hexagonal lanthanum oxide [#164], substitutional vanadium impurity at the La site
functional: r2SCAN with HSE06 band edges
remark: this method missed its lab check on levels
0–0 transition energy for hole capture starting from charge state +1: 2.74 eV
Franck-Condon shift d_FC for capture of a hole by a center of charge +1: 1.21 eV
average vibrational quantum for hole capture by a center of charge +1: 68 meV
lower-bound Huang-Rhys factor for capture of a hole by the defect with charge +1: 17.8
classical barrier height E_b for nonradiative h⁺ capture at q = +1: 0.48 eV
FWHM at room temperature of the luminescence from hole capture by a centre of charge +1: 0.73 eV

AlN [P63mc], cleavage through a sheet of interstitial N in the (10-10) plane, wurtzite structure, 1.62 N per nm² or 1 per 4 primitive cells of the plane, neutral cell, cut between atomic planes 1.79 Å apart, with Al and N outermost on both sides
functional: r2SCAN
remark: not checked against measurements; may depend on the slab's thickness
E_seg per N atom (bulk → relaxed cleavage surface, negative values weaken cohesion): -2.33 eV
relative change in relaxed work of separation with respect to the pure crystal: -12.5 %
ideal work of separation to form two relaxed surfaces: 4.24 J/m2

gas-phase reaction HfCl4 + cyclo[OSiH2OSiH2OSiH2OSiH2] → Hf(OSiH2OSiH2OSiH2OSiH2Cl)Cl3, second reactant: a molecular model of a siloxane ring of four Si; surface modeled: silica
functional: ωB97M-V//ωB97X-D3(BJ)
remark: not checked against measurements; the new group bends back onto the metal, which a surface may not allow
Δ_rH(298 K): -31.4 kJ mol⁻¹
reaction Gibbs energy Δ_rG at 100 °C and 1 bar: 32.7 kJ mol⁻¹
reaction Gibbs energy Δ_rG at 200 °C and 1 bar: 50.3 kJ mol⁻¹
reaction Gibbs energy Δ_rG at 300 °C and 1 bar: 67.7 kJ mol⁻¹
reaction Gibbs energy Δ_rG at 400 °C and 1 bar: 84.9 kJ mol⁻¹

adsorbed layer of OH on Al-terminated Al3Ti(110), 1.4 nm² cell
functional: RPBE//rev-vdW-DF2
remark: not checked against measurements; the surface itself rearranges; lies above a mixture of thinner and denser layers in rev-vdW-DF2
E_f per adsorbate at 6.4 nm⁻² (average, referenced to H2O(g) and H2(g)): -0.94 eV
E_f per adsorbate at 8.6 nm⁻² (average, referenced to H2O(g) and H2(g)): -0.97 eV

Mg in place of Li at the 180° domain wall on (11-20) in R3c LiNbO3, the Y wall, charge +1, defect at (0.25, 0.25, 0.25) of the non-polar parent's rhombohedral cell, one defect per 82 Å² of wall
functional: r2SCAN+rVV10
shortest Mg bond length at the most stable site at the domain wall: 2.01 angstrom
net Bader charge of Mg at its preferred position at the wall: 1.76 e
shortest bond length of Mg in the energetically favoured domain: 2.02 angstrom
net atomic charge of Mg from Bader analysis, preferred domain: 1.76 e

the aqueous cleavage of the Ge-Si bond of Ge(GeH3)(SiH3)(OH)-SiH3 (a cluster model of SiGe) by water, 3 further explicit waters, in pure water, direct path with no adduct
functional: ωB97M-V/C-PCM//B3LYP-D4
remark: this method missed its lab check; ωB97M-V's barriers for Ge and SiGe are far above those from measured etch rates
Gibbs free energy of activation ΔG‡ at 25 °C for the greatest climb from the reactants or any previously reached minimum: 169.8 kJ mol⁻¹
log10 of the pseudo-first-order Eyring rate constant per bond in s⁻¹ at 25 °C in pure water: -17.0

GaEt3 adsorbed on bare NiAl(110), coverage 1.08 per nm², reacted: split into GaC4H10 (on Al and Ni) and C2H5 (on Al and Ni), 1 Ga-C bond opened
functional: rev-vdW-DF2
remark: the same calculation in r2SCAN+rVV10 missed its lab check; other products may be lower
reactive adsorption energy E_ads vs. gas-phase adsorbate (more negative = stronger binding): -1.38 eV

reaction Ta(CH3OH)N* → TaN* + CH3OH* on N-terminated ε-TaN(10-11)
functional: RPBE//rev-vdW-DF2
remark: this method puts whole depositions too far uphill
reaction energy E_rxn, non-interacting separate adsorbates: -0.04 eV

Ca3Au [Pnma], r2SCAN structure, axes c < a < b
functional: HSE06 + Boltzmann transport with a constant mean free path
remark: the same calculation in r2SCAN missed its lab check; a component's sign depends on the scattering that is assumed
normal Hall coefficient at 295 K (low field along a, negative for n-type conduction): 1.14 ×10⁻¹⁰ m³/C
ordinary Hall coefficient R_0 at 295 K in a weak field parallel to b (negative for electron-like carriers): 1.71 ×10⁻¹⁰ m³/C
low-field ordinary Hall coefficient R_H at 295 K for B ∥ c: -0.329 ×10⁻¹⁰ m³/C
direction-averaged initial slope dρ_H/dB of the ordinary Hall resistivity at 295 K (negative if electron-like): 0.837 ×10⁻¹⁰ m³/C

neutral Ba atom interacting with a neutral Ta atom in vacuum, lowest electronic state found, relative to the separate atoms
functional: scalar-relativistic r2SCAN
remark: not checked against measurements
potential energy of interaction with the atoms 0.9 Å apart: 489.6 eV
potential energy of interaction with the atoms 1 Å apart: 312.0 eV
potential energy of interaction with the atoms 1.1 Å apart: 201.9 eV

amorphous BN with sp² bonding, one HCl molecule, at one cell's lowest site, centred 3.25 Å from the nearest atom of the undisturbed glass, closest contact H to N 2.16 Å
functional: r2SCAN on r2SCAN+rVV10 geometries
remark: not checked against measurements; the glass is a bond-switching model; for the intact gas, which may also react with the glass
dissolution energy (referenced to the free gas, negative if favorable): -0.33 eV

3C-SiC [F-43m], Se on C's site, charge +2
functional: HSE06
on-site IFC of Se (isotropic): 22.6 eV/Å²

cobalt monosilicide (CoSi) [#198], (201) surface, outer planes as cut: Co/Co/Co/Si at depths of 0.0/0.4/0.6/0.8 Å
functional: RPBE//rev-vdW-DF2
remark: not checked against measurements
γ_surf (at mid-range chemical potentials): 2.41 J/m2

H-terminated Ge(100)-(2×1) (one H per dimer atom), band of the skeletal bend at N bonded to two C and Hf (mixed with the torsion of CH3 bonded to C; skeletal bend at Hf bonded to Ge and three N; the 3rd highest in wavenumber of 3 such; one mode per cell) at the reacting site after the step Ge-H* + Hf(NEtMe)4 → Ge-Hf(NEtMe)3* + HNEtMe, 1.3 nm² cell
functional: rev-vdW-DF2
remark: not checked against measurements; the product may have lower forms
infrared band strength per cell for out-of-plane polarisation: 0.8 km/mol

gaseous YS, name: yttrium monosulfide
functional: ωB97X-D3(BJ)
Y-S internuclear distance: 2.256 angstrom

H-covered diamond(111), reaction H(g) + H* → H2(g) (abstraction by a radical) at a surface C atom, 0.88 nm² cell
functional: rev-vdW-DF2//r2SCAN+rVV10
remark: not checked against measurements
adsorption energy of the reactant before it reacts (negative values mean binding): -0.14 eV
reaction energy ΔE, separated reactants → separated products: -0.31 eV
reaction energy ΔE, separated reactants → adsorbed products (before desorption): -0.38 eV
energy needed to release the adsorbed product into the gas phase: 0.07 eV

a-InGaZnO (In:Ga:Zn = 2:1:2), O atom (neighbours In at 2.09 Å (which has 6 O), In at 2.09 Å (4 O), In at 2.10 Å (6 O); 2.4 Å from the defect) at interstitial H (charge -1; as H on metal; nearest metals Ga at 1.7 Å, Ga at 1.8 Å, In at 2.7 Å, Zn at 3.0 Å and Ga at 3.3 Å)
functional: r2SCAN
remark: not checked against measurements; a learned potential made the glass; usually not the lowest form at this charge; without the cell's charged background, about 0.2 eV higher per unit of positive charge; with the core hole its sign may differ
initial-state O 1s binding energy relative to the average for oxygen in the defect-free film: -0.70 eV
change in the atom's initial-state O 1s binding energy on introducing the defect: -0.77 eV

clean monoclinic HfO2(001), ordered monolayer of the thiol C10H5F17S (R-SH → RS* + H*, R = 1H,1H,2H,2H-perfluorodecyl, H* on a surface anion)
functional: rev-vdW-DF2
remark: not checked against measurements; a small difference, which magnifies errors
grafting energy per additional molecule between grafting densities of 1.90 and 2.53 nm⁻² (negative = favourable): -2.0 eV
grafting energy per additional molecule between grafting densities of 2.53 and 3.79 nm⁻² (negative = favourable): -1.9 eV

BaPtSn3 [#107], r2SCAN structure
functional: LAK + Boltzmann transport with a constant mean free path
remark: the same calculation in r2SCAN missed its lab check
normal Hall coefficient at 295 K (low field along a, negative for n-type conduction): 0.466 ×10⁻¹⁰ m³/C
low-field ordinary Hall coefficient R_H at 295 K for B ∥ c: 6.83 ×10⁻¹⁰ m³/C
direction-averaged initial slope dρ_H/dB of the ordinary Hall resistivity at 295 K (negative if electron-like): 2.59 ×10⁻¹⁰ m³/C

Si(100)-(2×1):H with one H per dimer atom, reaction Si-H* + HfCp(OMe)3 → Si-Hf(C5H5)(OMe)2* + MeOH (HfCp(OMe)3 = (cyclopentadienyl)trimethoxohafnium), 1.18 nm² cell, gas at 10 Pa
functional: transition-state theory on rev-vdW-DF2//r2SCAN+rVV10
remark: this method missed its lab check on sticking probabilities; with estimated vibrations
log10(r_net / s⁻¹) per site at 150 °C, competing reactions neglected: -12.4
log10(r_net / s⁻¹) per site at 250 °C, competing reactions neglected: -10.8
log10(r_net / s⁻¹) per site at 350 °C, competing reactions neglected: -9.7
log10(r_net / s⁻¹) per site at 450 °C, competing reactions neglected: -8.9

SiO2 on Si(110) (model 2), Si atom (bonded to 4 Si at 2.35 to 2.44 Å; 1.0 Å into the Si from the interface) in a stack
functional: HSE06
remark: one small model of the interface
IAO atomic charge of silicon in the electronic ground state: -0.14 e

neutral Sn atom interacting with a neutral Ta atom in vacuum, lowest electronic state found, positive if the Ta end is positive
functional: scalar-relativistic r2SCAN
electric dipole moment at an internuclear distance of 0.9 Å: 4.23 D
electric dipole moment at an internuclear distance of 1 Å: 5.82 D
electric dipole moment at an internuclear distance of 1.1 Å: 5.69 D
electric dipole moment at an internuclear distance of 1.2 Å: 3.34 D
electric dipole moment at an internuclear distance of 1.3 Å: 3.18 D
electric dipole moment at an internuclear distance of 1.4 Å: 2.91 D

CuAl [#12], fluorine displaced off-center from the aluminum lattice site, the 4i Al site whose nearest neighbor is Cu at 2.50 Å, cell with β = 125°
functional: RPBE + defect scattering theory
remark: not checked against measurements
isotropic average of the dilute-limit defect resistivity per at.%: 13.7 μΩ cm per at.%

Ir(111) (clean surface), C atom (bonded to 3 H and N; one of 4 alike) of intact adsorbed SiMe2(NMe2)2, coverage 0.98 per nm²
functional: PBEsol ΔSCF on r2SCAN+rVV10 geometries
remark: its lab check passed, but had no case like this
BE(C 1s) relative to the Fermi edge with single-line experimental calibration: 285.43 eV